Simulation summary

the transition state of the gas-phase protolysis SiF4 + HI → SiF3I + HF, singlet path
functional: ωB97X-D3(BJ)
distance between the H and F atoms of the bond being made: 1.11 Å
Mayer bond index for the forming H-F bond: 0.50

gas-phase reaction MoOF4 + Si(OH)(OSiH3)3 → MoO(OSi(OSiH3)3)F3 + HF, second reactant: a molecular model of a lone silanol; surface modeled: silica
functional: ωB97X-D3(BJ)
length of the newly formed H–F bond in the second product: 0.93 Å
MBO(H–F) for the new bond in the second product: 0.97

transition state of the gas-phase reaction MoOF4 + Si(NH2)4 → MoO(NHSi(NH2)3)F3 + HF, singlet path; second reactant: a molecular model of an amino group; surface modeled: silicon nitride
functional: ωB97X-D3(BJ)
distance between the H and F atoms of the bond being made: 1.11 Å
Mayer bond index for the forming H-F bond: 0.56

post-reactive complex for MoOF4 + HOSiH2OSiH2OH → MoO(OSiH2OSiH2OH)F3 + HF (gas phase), singlet; second reactant: a molecular model of a pair of neighbouring silanols; surface modeled: silica
functional: ωB97X-D3(BJ)
r(H–F) for the bond made in the reaction: 0.99 Å
H-F MBO (bond formed on reaction): 0.79

activated complex in the gas-phase protolytic reaction MoF6 + HN(CH3)2 → Mo(N(CH3)2)F5 + HF, singlet path
functional: ωB97X-D3(BJ)
distance between the H and F atoms of the bond being made: 1.02 Å
Mayer bond index for the forming H-F bond: 0.72

pre-reactive complex in the gas-phase reaction of MoOF4 with B(OH)(OSiH3)2 to form MoO(OB(OSiH3)2)F3 and HF, singlet; second reactant: a molecular model of boron's hydroxyl; surface modeled: silica
functional: ωB97X-D3(BJ)
r(H–F) for the bond made in the reaction: 2.48 Å
H-F MBO (bond formed on reaction): 0.00

reactant-complex minimum on the gas-phase potential energy surface for MoOF4 + HOSiH2OSiH2OH → MoO(OSiH2OSiH2OH)F3 + HF, singlet; second reactant: a molecular model of a pair of neighbouring silanols; surface modeled: silica
functional: ωB97X-D3(BJ)
r(H–F) for the bond made in the reaction: 2.65 Å
H-F MBO (bond formed on reaction): 0.00